DFT results

We ran rev-vdW-DF2//r2SCAN+rVV10 on the reaction F* + SiMe3(NMe2) → NMe2* + SiMe3F (SiMe3(NMe2) = (dimethylamino)trimethylsilane) on amorphous SiO2 slab terminated by 4.1 F per nm² (slab cell with a surface area of 1.45 nm²) (remark: r2SCAN+rVV10 missed its lab check on barriers; one patch of a glass that a learned potential made; the slab has a lower form) and found that its transition-state energy relative to the adsorbed state is 1.13 eV and its ETS relative to the separated reactants is 0.55 eV.
When a neutral Al atom interacting with a neutral V atom in vacuum (lowest-energy spin-unrestricted solution found) is calculated with scalar-relativistic r2SCAN, the net number of unpaired spins at a separation of 0.45 Å is 2, the net number of unpaired spins at a separation of 0.5 Å is 2, the net number of unpaired spins at a separation of 0.6 Å is 2, the net number of unpaired spins at a separation of 0.7 Å is 2, the net number of unpaired spins at a separation of 0.8 Å is 4 and the net number of unpaired spins at a separation of 0.9 Å is 4.
When SiClOH_ads → SiOH_ads + Cl_ads on silicon-terminated tetragonal WSi2(112) is calculated with harmonic transition-state theory on r2SCAN+rVV10//rev-vdW-DF2 (remark: the same calculation in rev-vdW-DF2 missed its lab check on barriers; a lower minimum than the products' lies just after the saddle), the log10 kb (s⁻¹ per site, unit coverages) at 300 °C is 6.8.
When hydrogen interstitial defect in amorphous In-Ga-Zn oxide of metal composition In:Ga:Zn = 5:1:3 (mean of the values at the individual sites) is calculated with HSE06 (remark: a learned potential made the glass; not checked against measurements), the lowest single-hop barrier for proton transfer to another O, charge +1 is 0.74 eV.